Calculated properties

a tetragonal vanadium manganese phosphide VMnP(100) slab (space group P4/nmm) (6.9 Å film) was studied in DFT-PBE (remark: doubtful), where its density of states within about 0.2 eV of the Fermi level equals 0.876 states/eV per atom, its spin polarisation near the Fermi level equals -11.36 % and its largest spin moment on one atom equals 2.892 μB.